First-principles data

the gas-phase ion-pair formation e⁻ + BCl(OMe) → B(OMe)⁺ + Cl⁻ + e⁻ was studied in ωB97M-V//ωB97X-D3(BJ) (remark: not checked against measurements), where its thermodynamic threshold energy at 0 K equals 8.50 eV.
Within r²SCAN ΔSCF on r²SCAN+rVV10 geometries, a surface Si atom (bonded to 3 N, and to Cl of the adsorbate; 0.3 Å below the adsorbate-free surface's top heavy atom; one of 3 alike) beside intact adsorbed ZrCl4 on bare β-Si3N4(0001) (coverage 0.67 per nm²) (remark: its lab check passed, but had no case like this; the surface is metastable, as it has a lower form) is found to have a Si 2p3/2 BE (vs. E_vac of the adsorbate-free surface, one-point calibration to experiment) of 107.57 eV, a Si 2p3/2 binding energy shift relative to the substrate peak of 0.77 eV, an initial-state contribution to the Si 2p3/2 core-level shift relative to the substrate peak of 0.82 eV and a relaxation contribution to the Si 2p3/2 chemical shift with respect to the substrate peak of -0.05 eV.
the gas-phase reaction Al(CH3CH(CH3)O)(CH3)2 + SiH3OSiOSiH3 → Al(Si(CH3)(OSiH3)2)(CH3CH(CH3)O)(CH3) (second reactant: a molecular model of a twofold Si, which is a silylene; surface modeled: silica) was studied in ωB97X-D3(BJ) (remark: the new group bends back onto the metal, which a surface may not allow), where its Hirshfeld charge on Al in the product equals 0.45 e and its Si Hirshfeld charge (reaction site, product) equals 0.35 e.
substitutional In on one Al site 4.0 Å below the Al-terminated Al3Ta(110) surface was studied in RPBE on rescaled rev-vdW-DF2 geometries (remark: the same calculation in rev-vdW-DF2 missed its lab check on pure metals), where its energy change on replacing one aluminum atom with indium drawn from gaseous InH3 less 3/2 H2, the removed atom going to solid aluminum equals -0.36 eV.
Within ωB97M-V/SMD//B3LYP-D4 with 12 explicit outer waters, the aqueous equilibrium [Ti(H2O)7]⁴⁺ + Cl⁻ ⇌ [TiCl(H2O)5]³⁺ + 2 H2O (remark: this method missed its lab check; the method's mean absolute error on like measurements is 1.8 log units) is found to have a decadic logarithm of the complexation constant at 25 °C of 5.9 and a Δ_rG° at 25 °C of -33.5 kJ/mol.
oxygen vacancy with incorporated sulfur near the interface of amorphous SiO2 on amorphous InGaZnO4, model 2 (2.3 Å into the amorphous InGaZnO4 from interface 1) was studied in HSE06 (remark: one site in one model; this method missed its lab check), where its isotropic 33S hyperfine parameter at the most spin-polarized atom in charge state +1 equals 74.0 MHz.
Within harmonic transition-state theory on rev-vdW-DF2, cyclo[CH(SiI2)CHCHCHCH](ads) → C5H5(ads) + SiI2(ads) over Si-terminated NiSi2 (111) (remark: this method missed its lab check on barriers; a reactant or product has no intact minimum) is found to have a base-10 logarithm of the forward reaction rate constant in s⁻¹ at 200 °C of 0.0, a base-10 logarithm of the forward reaction rate constant in s⁻¹ at 300 °C of 2.3 and a base-10 logarithm of the forward reaction rate constant in s⁻¹ at 400 °C of 4.0.
Within r2SCAN, hexagonal titanium (Ti) (space group P6_3/mmc, No. 194) (in tension along [0001], other stresses relaxed) (remark: this method missed its lab check; in r2SCAN the structure is unstable, or nearly so, even before it's strained; another distortion may set in much earlier; sensitive to the electronic smearing; earlier instabilities weren't tested) is found to have an ideal tensile strength (first maximum of the true stress) of 25.5 GPa and an ideal strength to Young's modulus ratio of 0.163.
Within LAK, tetragonal CaGe2Ru2 (space group I4/mmm, No. 139) (r2SCAN structure) is found to have a resistivity–mean free path product for transport along a, constant-λ approximation of 19.7 ×10⁻¹⁶ Ω m², a product of bulk resistivity and electron mean free path for current along c, with constant mean free path of 41.1 ×10⁻¹⁶ Ω m² and a ρ·λ (constant-MFP model, with ρ taken as 3/Tr σ) of 23.9 ×10⁻¹⁶ Ω m².
An O atom (bonded to 2 Ga and 2 Zn; 3.43 Å from the defect) at an O vacancy (charge 0; the missing O was bonded to 2 In and 1 Ga; nearest metals Ga at 1.5 Å, In at 1.8 Å, In at 2.4 Å, Zn at 3.2 Å and Zn at 3.2 Å) in amorphous InGaZnO4 quenched at 3 K/ps was studied in LAK on r²SCAN geometries (remark: such values missed their lab check; a learned potential made the glass), where its ¹⁷O QCC (C_Q) equals 3.13 MHz.
An N atom (bonded to 3 H, and to Cu of the surface) of intact adsorbed NH3 on bare Cu(111) (coverage 1.14 per nm²) was studied in r²SCAN on r²SCAN+rVV10 geometries, where its ground-state QTAIM charge of N equals -1.21 e, its N Bader charge (core-hole state, incl. hole charge) equals -1.40 e and its number of electrons gained by the adsorbate on core-hole formation from Bader analysis, which overestimates the charge transfer equals 0.49.
Within RPBE on rescaled r²SCAN geometries, helium in an interstitial position (He_i) in cubic molybdenum (Mo) (space group Im-3m, No. 229) (under 1 bar of He, if no compound forms) (remark: not checked against measurements) is found to have a log₁₀ c_eq (dissolved He atoms per host atom, T = 100 °C) of -80.0, a log₁₀ c_eq (dissolved He atoms per host atom, T = 400 °C) of -46.7 and a log₁₀ c_eq (dissolved He atoms per host atom, T = 800 °C) of -31.3.
Within ωB97M-V//r²SCAN+rVV10, the reaction [C6H4N3]* + Ru(EtCp)2 → EtCp* + [C6H4N3]Ru(EtCp) (Ru(EtCp)2 = bis(ethylcyclopentadienyl)ruthenium) at a full inhibitor layer of benzotriazole (bound by benzotriazole + OH* → C6H4N3* + H2O; 2.1 per nm²), less one molecule per cell, on amorphous SiO2 with 4.1×10¹⁴ OH/cm² (1.45 nm² cell) (remark: not checked against measurements; from a constrained structure, not a true saddle; one patch of a glass that a learned potential made; the reference layer relaxed to a lower form; the slab has a lower form) is found to have a transition-state energy relative to the separated reactants of 1.73 eV and a reaction barrier from the adsorbed state of 2.74 eV.
Within ωB97X-D3(BJ), gaseous Ir(allyl)2⁺ (singlet, cation of: bis(allyl)iridium) is found to have a charge on the Ir atom from Hirshfeld population analysis (HPA) of 0.35 e and a Hirshfeld charge on each allyl ligand of 0.33 e.
Within r2SCAN, indium-site gold (Au_In) in ZB indium(III) phosphide (neutral, 2 unpaired electrons) (remark: sensitive to a small gap between the defect's levels) is found to have an on-site force constant of Au along the softest direction of 4.2 eV/Å², an Au self-force constant in the principal direction of intermediate stiffness of 4.2 eV/Å² and an on-site force constant of Au along the stiffest direction of 6.3 eV/Å².
Magnesium in an interstitial position (Mg_i) in c-boron nitride (in the lowest form on its migration path) was studied in PBEsol (remark: not checked against measurements), where its relaxation volume ΔV_rel of the +2 charge state, Fermi energy at the valence band edge equals 14.0 Å³ and its relaxation volume in charge state +2 with the Fermi level at the conduction band minimum equals 14.9 Å³.
Within CCSD(T)//ωB97X-D3(BJ), Cl⁺ fragment ion production via e⁻ + AuCl2 → AuCl + Cl⁺ + 2e⁻ in the gas phase (remark: not checked against measurements) is found to have a thermodynamic threshold energy at 0 K of 15.26 eV.
an isolated slab with 8 metal-atom layers built from bulk ferroelectric Pca21 HfO2 in the (011) orientation (polar axis c, with 3 × (O replaced by 2 F) on each face per 37 Å² cell) was studied in r²SCAN+rVV10 (remark: not checked against measurements), where its Δd_1,2/d_bulk (cation layers counted from the positive-polarization face) equals 0.9 %, its Δd_2,3/d_bulk (cation layers counted from the positive-polarization face) equals 6.6 %, its Δd_3,4/d_bulk (cation layers counted from the positive-polarization face) equals -3.8 %, its Δd_4,5/d_bulk (cation layers counted from the positive-polarization face) equals 7.7 %, its Δd_5,6/d_bulk (cation layers counted from the positive-polarization face) equals -6.8 % and its Δd_6,7/d_bulk (cation layers counted from the positive-polarization face) equals 12.0 %.
a parallel bilayer of WS2 on MoS2 in AbA BcB stacking (sites lettered from the bottom, anions in capitals, strained to a common lattice, doped by two symmetric gates, carriers at 300 K, atoms held fixed) was studied in LDA (remark: not checked against measurements), where its layer-resolved carrier fraction (layer 1 from the bottom, n_e = 0.3×10¹³ cm⁻²) equals 0.82, its layer-resolved carrier fraction (layer 2 from the bottom, n_e = 0.3×10¹³ cm⁻²) equals 0.18, its layer-resolved carrier fraction (layer 1 from the bottom, n_e = 1×10¹³ cm⁻²) equals 0.80, its layer-resolved carrier fraction (layer 2 from the bottom, n_e = 1×10¹³ cm⁻²) equals 0.20, its layer-resolved carrier fraction (layer 1 from the bottom, n_e = 3×10¹³ cm⁻²) equals 0.76 and its layer-resolved carrier fraction (layer 2 from the bottom, n_e = 3×10¹³ cm⁻²) equals 0.24.
Within ωB97M-V//ωB97X-D3(BJ), gaseous WBr6 (name: tungsten hexabromide) is found to have a bromine 4p content of the orbital vacated by vertical electron removal of 100 % and an rms radius of the orbital vacated by ionization without geometry relaxation of 2.4 angstrom.
Within HSE06 on r²SCAN geometries (VASP), interstitial Li at the (3,1) single Shockley stacking fault on the (0001) plane of hexagonal silicon carbide (SiC) (space group P6_3mc, No. 186) (4H polytype, Zhdanov numbers counted towards the Si face, charge +1) (remark: not checked against measurements; uncertain by about 0.005 eV from the potential step across the fault) is found to have a ΔE_seg (most stable site in or adjacent to the polar fault vs. the side where the guest is lower in energy, < 0 if bound) of 0.014 eV.
Within PBE0-D3(BJ)//ωB97X-D3(BJ), the gas-phase DEA reaction SiCl3(O2CH) + e⁻ → SiCl2(O2CH) + Cl⁻ (remark: not checked against measurements) is found to have a thermodynamic threshold energy at 0 K of 1.12 eV.
The reaction Hf(NEtMe)4 → Hf(NEtMe)3* + NEtMe* (Hf(NEtMe)4 = tetrakis(ethylmethylamido)hafnium) at a full inhibitor layer of acetylacetone (enol) (bound by Hacac → C5H7O2* + ½ H2; 2.5 per nm²), less one molecule per cell, on bare Ru(0001) surface (1.57 nm² cell, gas at 10 Pa) was studied in transition-state theory on rev-vdW-DF2//r²SCAN+rVV10 (remark: not checked against measurements; from a constrained structure, not a true saddle; with estimated vibrations), where its log10 of the forward rate constant from the adsorbed state (s⁻¹) at 250 °C equals -1.6.
Within HSE06 (partly with r²SCAN force constants) + T-matrix and Boltzmann transport, tungsten in an interstitial position (W_i) in cubic diamond (carbon) (neutral) (remark: the same calculation in r2SCAN missed its lab check; rough, as it's largely extrapolated to long waves; from a small supercell, whose images affect the defect strongly) is found to have a κ_ph (T = 300 K, n_def = 1 × 10²¹ cm⁻³) of 78.2 W/(m K).